Computed values

We ran r2SCAN+rVV10 on a free-standing (100) slab of tetragonal (P42/nmc) ZrO2 with 8 cation layers (indices referred to a 3.6 × 3.6 × 5.2 Å cell, in-plane lattice parameters optimized, as-cut areas used, clean surfaces) (remark: not checked against measurements; the film left that phase as it relaxed, and what it became depends on the search) and found that its mean Bader charge of the cations in cation layer 1, counted inward from the surface and averaged over the two faces is 2.62 e, its mean Bader charge of the cations in cation layer 2, counted inward from the surface and averaged over the two faces is 2.64 e, its mean Bader charge of the cations in cation layer 3, counted inward from the surface and averaged over the two faces is 2.66 e and its mean Bader charge of the cations in cation layer 4, counted inward from the surface and averaged over the two faces is 2.66 e.
We ran r2SCAN+rVV10 on a freestanding (001)-oriented monoclinic HfO2 (P21/c) thin film with a thickness of 2 cation layers (without adsorbed species) (remark: not checked against measurements; it may have no barrier to the lower form; only metastable) and found that its average Bader charge per cation in cation layer 1 from the higher-E_vac surface is 2.59 e and its average Bader charge per cation in cation layer 2 from the higher-E_vac surface is 2.56 e.
We ran r2SCAN+rVV10 on a free-standing (001) film of 6 cation layers cut from tetragonal (P42/nmc) Hf0.5Zr0.5O2 (indexed on a 3.6 × 3.6 × 5.2 Å cell, Hf and Zr in alternate planes, with 1 × (O added as a peroxide) on each face per 26 Å² cell) (remark: not checked against measurements) and found that its mean Bader charge of the cations in cation layer 1, counted inward from the surface and averaged over the two faces is 2.62 e, its mean Bader charge of the cations in cation layer 2, counted inward from the surface and averaged over the two faces is 2.67 e and its mean Bader charge of the cations in cation layer 3, counted inward from the surface and averaged over the two faces is 2.67 e.